DFT results

Calculations on Zn on Si's site near the interface of amorphous SiO2 on amorphous InGaZnO4 (model 2) (0.9 Å into the amorphous SiO2 from interface 2, at a site bonded to 4 O) with HSE06 (remark: one site in one model; includes a wider rearrangement of the stack; not converged with the cell's size; this method missed its lab check) yield a transition level above valence band of amorphous InGaZnO4 (-1/-2) of 1.13 eV, a transition level below conduction band of amorphous InGaZnO4 (-1/-2) of 1.50 eV, a transition level above valence band of amorphous SiO2 (-1/-2) of 1.91 eV and a transition level below conduction band of amorphous SiO2 (-1/-2) of 5.56 eV.